Formula & Symmetry & System & Method & CBM depth below vacuum [eV] \\
\hline
In2Al3Sb5 & Imm2, orthorhombic & (100)-oriented surface, 8.9 Å thick film & HSE & 3.78 \\
CsVO3 & Pbcm & (010) surface, 18.2 Å film & GGA-PBEsol & 3.12 \\
CaBe2P2 & P-3m1, trigonal & (10-11)-oriented surface, 8.7 Å thick film & rSCAN & 2.69 \\
K2CaSn2S4 & C2/m, monoclinic & (100)-oriented surface, 19.5 Å thick film & WC & 2.77 \\